According to DFT (r2SCAN), Na$_{4}$MoO$_{2}$N$_{2}$ [P$\bar{1}$] has a wavenumber of the highest-lying longitudinal polar phonon of 935 cm^-1.
At the r2SCAN and r2SCAN+rVV10 level, SbP5 [Cm] shows a wavenumber of the highest-lying longitudinal polar phonon of 458 cm^-1.